Computed values

CaAu2GaAl (space group P4/nmm), (100) surface, 8.6 Å film; r2SCAN+SOC; vacuum work function 4.00 eV
V4O3F5 (space group Imm2); r2SCAN+D3(BJ); calculated ε(lowest unoccupied) − ε(highest occupied) 0.194 eV
SrCaNI (space group R-3m), (11-20) facet, 9.6 Å thick; HISS; calculated direct band gap 2.091 eV
Y2CI2 (space group R-3m); rVV10 (remark: without LO-TO splitting); highest-frequency Γ mode without LO–TO splitting 451 cm-1
VSnO4 (space group I41md), (100) surface, 9.8 Å film; PBEsol; net magnetization 0.07 μ_B/atom
CdCoOS (space group P4/nmm); HISS; calculated energy gap 0.00 eV
Ta4CuGa (space group I422), copper-site cobalt (Co(Cu)), 1 out of 4; r²SCAN; a-axis lattice constant 6.250 angstrom; c-axis length 4.999 angstrom; mean dopant–neighbour distance over the 10 closest atoms 2.603 angstrom; relative variation of the volume per atom -0.360 %
CuGa5O8 (space group F-43m), neutral O vacancy (next to 1 Cu and 3 Ga), 28-atom cell, from the pure elements; PBEsol; defect formation enthalpy ΔH_f 3.86 eV